Computed values

According to DFT-PBEsol, the point defect V(Ge)× (4-fold site) in AlZn₄Ca₂Ge₃ in P4̄m2, tetragonal (relative to the pure elements, supercell of 40 atoms) has a formation enthalpy of 1.3 eV.

According to DFT-r2SCAN, the (010) surface of Hf2RuPdBi2 in I-42d (4.5 Å film) has an ionization energy of 4.1 eV.